Computed values

According to transition-state theory on HSE06-D3(BJ)//r2SCAN+rVV10, the reaction O-H* + Hf(NMe2)4 → O-Hf(NMe2)3* + HNMe2 (Hf(NMe2)4 = tetrakis(dimethylamido)hafnium) at a full inhibitor layer of butyl(dimethylamino)dimethylsilane (bound by SiMe2(nBu)(NMe2) + H* → SiC6H15* + C2H7N; 2.5 per nm²), less one molecule per cell, on amorphous HfO2 with 6.7 OH/nm² (supercell area 1.19 nm², p_gas = 10 Pa) (remark: not checked against measurements; one patch of a glass that a learned potential made; with estimated vibrations) has an Arrhenius Ea of the reaction from the adsorbed state at 250 °C of 0.05 eV, a log10 of the first-order rate constant for reaction of the adsorbed species, in s⁻¹, at 250 °C of 12.6, a decadic logarithm of the reverse reaction rate constant, k in s⁻¹, at 250 °C of 7.8 and a lg of the reactive collision probability at the surface at 250 °C of -5.5.

According to transition-state theory on r2SCAN+rVV10, the reaction [C5H8N]* + Ru(tmm)(CO)3 → [C5H8N]Ru(tmm)(CO)2* + CO (Ru(tmm)(CO)3 = tricarbonyl(trimethylenemethane)ruthenium) at a full inhibitor layer of pentanenitrile (bound by BuCN → C5H8N* + ½ H2; 2.8 per nm²) on bare TiN(100) surface (supercell area 1.78 nm², p_gas = 10 Pa) (remark: not checked against measurements; its electronic state is in doubt; with estimated vibrations) has an Arrhenius Ea of the reaction from the adsorbed state at 250 °C of 1.93 eV, a log10 of the first-order pre-exponential factor for reaction of the adsorbed species in s⁻¹ at 250 °C of 13.1 and a log10 of the first-order rate constant for reaction of the adsorbed species, in s⁻¹, at 250 °C of -5.5.

At the transition-state theory on rev-vdW-DF2//r2SCAN+rVV10 level, the reaction [C4H9S]* + Mo(NtBu)2(NMe2)2 → NMe2* + [C4H9S]Mo(NtBu)2(NMe2) (Mo(NtBu)2(NMe2)2 = bis(tert-butylimido)bis(dimethylamido)molybdenum) at a full inhibitor layer of butanethiol (bound by BuSH → C4H9S* + ½ H2; 6.1 per nm²) on bare W(110) (1.48 nm² cell, gas at 10 Pa) (remark: not checked against measurements; an inhibitor lifts off the surface, over an unknown barrier; from a constrained structure, not a true saddle; with estimated vibrations) shows an Arrhenius Ea of the reaction from the adsorbed state at 250 °C of 8.70 eV, a log10 of the first-order rate constant for reaction of the adsorbed species, in s⁻¹, at 250 °C of -74.5 and a lg of the reactive collision probability at the surface at 250 °C of -90.4.

At the transition-state theory on r2SCAN+rVV10 level, the reaction O-H* + Ru(EtCp)2 → O-Ru(EtCp)* + EtCpH (Ru(EtCp)2 = bis(ethylcyclopentadienyl)ruthenium) at a full inhibitor layer of phenylphosphonic acid (bound by PhPO3H2 + OH* → PC6H6O3* + H2O; 3.4 per nm²), less one molecule per cell, on amorphous SiO2 with 4.1 OH/nm² (supercell area 1.45 nm², p_gas = 10 Pa) (remark: not checked against measurements; from a constrained structure, not a true saddle; one patch of a glass that a learned potential made; the slab has a lower form; with estimated vibrations) shows an Arrhenius Ea of the reaction from the adsorbed state at 250 °C of 2.37 eV, a log10 of the first-order pre-exponential factor for reaction of the adsorbed species in s⁻¹ at 250 °C of 11.1, a log10 of the first-order rate constant for reaction of the adsorbed species, in s⁻¹, at 250 °C of -11.7 and a lg of the reactive collision probability at the surface at 250 °C of -24.0.